DFT results

With DFT (PBEsol), we obtain for Al2 Se4 Te1 in I4/m, no. 87 (-3% uniaxial strain along [110]) a lowest optical-branch frequency at the BZ center (negative for an imaginary mode) of 92.52 cm^-1, a one-third of the trace of the high-frequency dielectric tensor of 9.956 and a polarization-averaged long-wavelength refractive index of 3.155.
Calculations on Cd1 O2 Pb1 in Pnma, no. 62 (at 8 GPa) with r2SCAN meta-GGA yield a lowest optical-branch frequency at the BZ center (negative for an imaginary mode) of 35.58 cm^-1, a one-third of the trace of the high-frequency dielectric tensor of 6.666 and a polarization-averaged long-wavelength refractive index of 2.582.
With DFT (PBEsol), we obtain for Ge1 In4 S3 in I4/mmm, no. 139 (+2% uniaxial strain along [100], other dimensions held) a lowest optical-branch frequency at the BZ center (negative for an imaginary mode) of 39.45 cm^-1.
Calculations on Au3 Bi2 Cs1 Na2 in R3̄m, no. 166 with optPBE-vdW (remark: doubtful: it relaxed to a cell whose proportions differ from the given one's by over 8%) yield a lowest optical-branch frequency at the BZ center (negative for an imaginary mode) of 16.83 cm^-1.
With r2SCAN meta-GGA, we obtain for Mg5S2Te3 in I-4m2 a lowest optical-branch frequency at the BZ center (negative for an imaginary mode) of 43.91 cm^-1, a one-third of the trace of the high-frequency dielectric tensor of 4.645, a polarization-averaged long-wavelength refractive index of 2.155 and a refractive index difference ne − no of 0.008.
Calculations on CsLiZnF6 in P312 (+3% shear strain between [11-20] and [1-100]) with r2SCAN meta-GGA yield a lowest optical-branch frequency at the BZ center (negative for an imaginary mode) of 56.44 cm^-1.
Calculations on Ag2In in Cmcm (+1.5% biaxial strain in the (001) plane, other dimensions held) with HSE06 hybrid DFT yield a lowest optical-branch frequency at the BZ center (negative for an imaginary mode) of 57.39 cm^-1.
Calculations on N1 Ni1 Sn3 in Cmcm, no. 63 with r2SCAN meta-GGA yield a lowest optical-branch frequency at the BZ center (negative for an imaginary mode) of -203.9 cm^-1.